DFT results

Within GGA-PBEsol, Pt1 Te4 Y5 (I4/mmm, #139) (remark: without LO-TO splitting) is found to have a highest zone-center phonon frequency of 182 cm⁻¹.
Co3 Nb1 (Pmmn, #59) was studied in MACE-MPA-0 (machine-learned potential) (remark: without LO-TO splitting), where its highest zone-center phonon frequency equals 245 cm⁻¹.
Ag5 Ba6 Pd1 (Cmmm, #65) was studied in GGA-PBEsol (remark: without LO-TO splitting), where its highest zone-center phonon frequency equals 99 cm⁻¹.
Within GGA-PBEsol, NiGe2 (Fm-3m) (remark: without LO-TO splitting) is found to have a highest zone-center phonon frequency of 210 cm⁻¹.
Hf2 Se6 Ta1 (C2/m, #12) was studied in rVV10 (remark: without LO-TO splitting), where its highest zone-center phonon frequency equals 222 cm⁻¹.
Ga2 Ge4 Ir4 Sr1 (I-42m, #121) was studied in SevenNet-0 (machine-learned potential) (remark: without LO-TO splitting), where its highest zone-center phonon frequency equals 270 cm⁻¹.
Mo1 Pt5 (P-62m, #189) was studied in MEAM (force field) (remark: without LO-TO splitting), where its highest zone-center phonon frequency equals 208 cm⁻¹.
Within PET-OMat-S (machine-learned potential), Mg2Rh6C (Fm-3m) (remark: without LO-TO splitting) is found to have a highest zone-center phonon frequency of 551 cm⁻¹.
Bi1 Cs1 S1 Te1 (R3m, #160) was studied in GGA-PBEsol (remark: without LO-TO splitting), where its highest zone-center phonon frequency equals 203 cm⁻¹.
Within PET-OMat-S (machine-learned potential), Ag1 Ba1 In1 P2 (C2/m, #12) (remark: without LO-TO splitting) is found to have a highest zone-center phonon frequency of 299 cm⁻¹.
Within SevenNet-0+D3(BJ) (machine-learned potential), Al1 Ga1 In2 Se6 (C2/c, #15) (remark: without LO-TO splitting) is found to have a highest zone-center phonon frequency of 371 cm⁻¹.
Ga2 Ge1 Te1 (I-42d, #122) was studied in GGA-PBEsol (remark: without LO-TO splitting), where its highest zone-center phonon frequency equals 287 cm⁻¹.
Within GGA-PBEsol, Fr2TlRhF6 (Fm-3m) (remark: without LO-TO splitting) is found to have a highest zone-center phonon frequency of 498 cm⁻¹.
Within PET-OMat-S (machine-learned potential), Cu1 Fe1 Pd2 (I4/mmm, #139) (remark: without LO-TO splitting) is found to have a highest zone-center phonon frequency of 222 cm⁻¹.
Ni2 Pd1 Pt1 (R3m, #160) was studied in EAM (force field) (remark: without LO-TO splitting), where its highest zone-center phonon frequency equals 260 cm⁻¹.
Within PET-OMat-S (machine-learned potential), Ag1 Pd3 Te1 (P2_1/m, #11) (remark: without LO-TO splitting) is found to have a highest zone-center phonon frequency of 170 cm⁻¹.
Within GGA-PBEsol, C4 Nb1 Ta2 V1 (R-3m, #166) (remark: without LO-TO splitting) is found to have a highest zone-center phonon frequency of 694 cm⁻¹.
In3Cu2Co2Sb3 (P3m1) was studied in GGA-PBEsol (remark: without LO-TO splitting), where its highest zone-center phonon frequency equals 231 cm⁻¹.
Within MACE-MPA-0 (machine-learned potential), Ag1 Ba1 S2 Sc1 Se1 (Cmcm, #63) (remark: without LO-TO splitting) is found to have a highest zone-center phonon frequency of 297 cm⁻¹.
Within GGA-PBEsol, Ag2 Ba1 Ga2 Mg2 (R-3m, #166) (remark: without LO-TO splitting) is found to have a highest zone-center phonon frequency of 263 cm⁻¹.
Ni1 Rh4 (I4/m, #87) was studied in PET-OMat-S (machine-learned potential) (remark: without LO-TO splitting), where its highest zone-center phonon frequency equals 220 cm⁻¹.
Within MACE-MPA-0 (machine-learned potential), Ti4TaRu (C2/m) (remark: without LO-TO splitting) is found to have a highest zone-center phonon frequency of 229 cm⁻¹.
VTeSe4 (P-1) was studied in rVV10 (remark: without LO-TO splitting), where its highest zone-center phonon frequency equals 317 cm⁻¹.
Within GGA-PBEsol, F6 Hg2 Nb1 (P-31m, #162) (remark: without LO-TO splitting) is found to have a highest zone-center phonon frequency of 657 cm⁻¹.